Calculated properties

crystal; symmetry; functional; result
ZnAl2SnO6; No. 146; r2SCAN+D3(BJ)-ATM; static dielectric constant 12
W2V3MoCr2; I4mm; r2SCAN; "density of states within about 0.4 eV of the Fermi level 0.676 states/eV per atom; highest zone-centre vibration of the computed cell 338.8 cm⁻¹; energy of mixing from WMo2Cr and WV2Cr in the P4mm structure -33.91 meV/atom"